Simulation summary

PBE run on HgS (P6_222, hexagonal) finished: formation energy per atom = -0.05 eV per atom; vs expt.: HgS (phase not stated): formation enthalpy -58.2 kJ/mol (298 K)